DFT results

[r2SCAN meta-GGA] tetragonal PbHfO2S (P4/mmm), at 3 GPa: volume = 17.0 Å³/atom